Crystal, System, Theory, Shortest bond from adsorbate Cl to surface Pd [Å]
Cl2 adsorbed on bare Pd(111), "coverage 0.95 per nm², reacted: split into 2 × Cl (on Pd), 1 Cl-Cl bond opened", r²SCAN+rVV10, 2.42